Computed values

r2SCAN+D3(BJ) predicts that Hf$_3$PtS$_7$Se [P3m1] has a density of 6.623 g/cm³, a mean distance to the nearest neighbour of 2.507 Å, a lattice constant a of 3.613 Å, a lattice constant c of 22.93 Å and a mean distance from the Pt site to its 6 nearest neighbours of 2.402 Å.

r²SCAN gives A15 Mo3Sn [Pm-3n] a density of 10.18 g/cm³, a mean distance to the nearest neighbour of 2.625 Å, a lattice constant a of 5.099 Å and a mean distance from the Mo site to its 14 nearest neighbours of 2.963 Å. When it is measured, a = 5.094 Å (A15).

r²SCAN predicts that Sc$_4$IrPt$_2$Zn [R$\bar{3}$m] has a density of 9.786 g/cm³, a mean distance to the nearest neighbour of 2.806 Å, a lattice constant a of 4.624 Å, a lattice constant c of 22.75 Å and a mean distance from the Pt site to its 14 nearest neighbours of 3.024 Å.

r²SCAN predicts that Fe$_8$GaGe$_2$ [Immm] has a density of 7.786 g/cm³, a mean distance to the nearest neighbour of 2.501 Å, a lattice constant a of 3.730 Å, a lattice constant b of 7.099 Å, a lattice constant c of 10.66 Å and a mean distance from the Fe site to its first shell of neighbours of 2.621 Å.

r²SCAN predicts that Sr2AgCd [P21/m] has a density of 4.864 g/cm³, a mean distance to the nearest neighbour of 3.165 Å, a lattice constant a of 6.543 Å, a lattice constant b of 4.771 Å, a lattice constant c of 9.231 Å and a β of the conventional cell of 110.4 °.

r²SCAN gives AgCu$_3$Ga$_3$ [I4mm] a density of 8.469 g/cm³, a mean distance to the nearest neighbour of 2.546 Å, a lattice constant a of 3.274 Å, a lattice constant c of 18.57 Å and a mean distance from the Ga site to its first shell of neighbours of 2.804 Å.

r2SCAN+rVV10 predicts that Ti$_4$SeTe$_7$ [Pm] has a density of 5.840 g/cm³, a mean distance to the nearest neighbour of 2.734 Å, a lattice constant a of 6.449 Å, a lattice constant b of 3.726 Å, a lattice constant c of 13.77 Å and a β of the conventional cell of 90.11 °.

GGA-PBEsol gives PdFe8Pt [Cmmm] a density of 10.27 g/cm³, a mean distance to the nearest neighbour of 2.420 Å, a lattice constant a of 4.133 Å, a lattice constant b of 19.81 Å, a lattice constant c of 2.956 Å and a mean distance from the Pd site to its 8 nearest neighbours of 2.564 Å.

r²SCAN gives HfWN [P4/nmm] a density of 15.75 g/cm³, a mean distance to the nearest neighbour of 2.217 Å, a lattice constant a of 3.195 Å, a lattice constant c of 7.771 Å and a mean distance from the W site to its first shell of neighbours of 2.198 Å.

r²SCAN gives ScPt5Sb [P4/mmm] a density of 15.67 g/cm³, a mean distance to the nearest neighbour of 2.722 Å, a lattice constant a of 4.021 Å, a lattice constant c of 7.486 Å and a mean distance from the Sb site to its 8 nearest neighbours of 2.687 Å.

r²SCAN predicts that Y$_3$Ni$_2$AgAl$_3$ [P$\bar{6}$2m] has a density of 5.528 g/cm³, a mean distance to the nearest neighbour of 2.751 Å, a lattice constant a of 7.072 Å, a lattice constant c of 3.974 Å and a mean distance from the Ag site to its 6 nearest neighbours of 2.669 Å.

HSE gives MgAu$_2$SiTe$_4$ [I$\bar{4}$2m] a density of 6.511 g/cm³, a mean distance to the nearest neighbour of 2.626 Å, a lattice constant a of 6.303 Å, a lattice constant c of 12.28 Å and a mean distance from the Au site to its 4 nearest neighbours of 2.730 Å.